Calculated properties

According to hybrid DFT (HSE06), Ga_{In} in trigonal NbVInC (P-3m1) (x_Ga = 12.5%) has a DOS near E_F (about ±0.4 eV) of 0.400 states/eV per atom.